Calculated properties

WC predicts that the (001) facet of rutile-type CrO2 (5.8 Å film) has a largest spin moment on one atom of 2.684 μB.
DFT-PBE gives the (11-20) surface of WSi3C4 (P3m1) (4.7 Å film) a density of states within about 0.2 eV of the Fermi level of 0.236 states/eV per atom.